[GGA-PBEsol] AgCu3O2 in R-3m (remark: doubtful): static εr = 11.2